Task: estimate the HSE06 result for a neutral Mo vacancy (site 1 of 3) in Mo7Ag [P4/mmm] (32-atom cell, Mo-rich) (remark: doubtful: it includes the strain energy of another functional's geometry).
Answer: formation energy 2.25 eV

Q: What does optPBE-vdW give for SrH4N2 [I41/amd]?
A: The formation energy is -0.61 eV/atom.
Measurements on it find a formation enthalpy of -83.2 kcal/mol (298 K).

Task: estimate the r²SCAN result for neutral Co on the Hf site (Co_Hf) (site 2 of 2) in rhombohedral Hf3ZrCo4 [R-3m] (relative to the pure elements, supercell of 32 atoms).
Answer: formation energy 1.43 eV

Q: What does r²SCAN give for Au incorporated on the Sn sublattice (Au_Sn) in hexagonal Cu3Sn [P6_3/mmc] (substitution level 1/6)?
A: The density of states within about 0.4 eV of the Fermi level is 0.280 states/eV per atom.

Q: What does BEEF-vdW give for neutral Sc on the Pt site (Sc_Pt) in orthorhombic Sc3PtC [Imma] (supercell of 30 atoms)?
A: The density of states within about 0.4 eV of the Fermi level is 0.861 states/eV per atom.

Task: estimate the vdW-DF2 result for a (11-20) film of BaPdAs (around 9 Å in thickness).
Answer: density of states within about 0.2 eV of the Fermi level 0.775 states/eV per atom

Q: What does HSE06 give for the (110) surface of Nb2MoCo [Fm-3m] (8.8 Å film)?
A: The net magnetic moment is 0.32 μB/atom.

Q: What does PBEsol give for a neutral vacant Ti site (Va_Ti) (14-fold site) in rhombohedral Ti6V7 [R-3m] (supercell of 52 atoms)?
A: The density of states within about 0.4 eV of the Fermi level is 1.752 states/eV per atom.

Task: estimate the HSE06 result for Ta incorporated on the Pd sublattice (Ta_Pd) in kotulskite (PdTe) [P6_3/mmc] (substitution level 1/16) (remark: doubtful: it includes the strain energy of another functional's geometry).
Answer: substitution energy 1.01 eV

Task: estimate the N12 result for a (010)-oriented surface of orthorhombic Y6Rh5Cu [Cmmm] (21.5 Å slab).
Answer: calculated band gap 0.00 eV

Task: estimate the r²SCAN result for monoclinic MgZn3Se2Te2 [Cm].
Answer: formation energy -0.78 eV/atom

Task: estimate the HSE06 result for tetragonal FePd7 [I4/mmm].
Answer: density of states within about 0.4 eV of the Fermi level 0.477 states/eV per atom, spin polarisation near the Fermi level -54.25 % and largest spin moment on one atom 3.828 μB

Q: What does PET-OMat-S (machine-learned potential) give for Al incorporated on the Si sublattice (Al_Si) in tetragonal Ag2CuSiS4 [I-4] (substitution level 1/4)?
A: The substitution energy is -0.24 eV.

Q: What does HSE06 give for Sb incorporated on the Se sublattice (Sb_Se) in a sheet of In2S2Se (11.1% Sb-doped)?
A: The largest spin moment on one atom is 0.334 μB.

Task: estimate the LDA result for tetragonal Sc2ZrAlC [P4/mmm].
Answer: density of states within about 0.4 eV of the Fermi level 0.407 states/eV per atom

Task: estimate the LDA result for tetragonal MgNiSi [I4/mmm].
Answer: density of states within about 0.4 eV of the Fermi level 0.506 states/eV per atom